Computed values

crystal	case	method	remark	energy of the initial state relative to the neutral site alone and HF in the gas [eV]
regular Al-O bond near the interface of an amorphous Al2O3 film on SnO(001)	0.4 Å into the amorphous Al2O3 from interface 1, total charge 0, reaction: Al-O + HF → Al-F + H-O	HISS	one path at one site in one model; the bonds that change differ from those named; an end point may not be fully relaxed; may include a change elsewhere in the stack; the path dips below its start; not checked against measurements	0.25